Calculated properties

Calculations on M-type hexaferrite BaM with r2SCAN+U yield a calculated Eg (direct) of 2.19 eV. Calculations on MnInGaS₄ (space group R3m) with r2SCAN+rVV10 yield a N_3d(EF) of Mn in states/(eV·Mn atom) of 0.32, a N_5s(EF) of In in states/(eV·In atom) of 0.017, a N_5p(EF) of In in states/(eV·In atom) of 0.004, a N_4s(EF) of Ga in states/(eV·Ga atom) of 0.061, a N_4p(EF) of Ga in states/(eV·Ga atom) of 0.028 and a N_3p(EF) of S in states/(eV·S atom) of 0.11.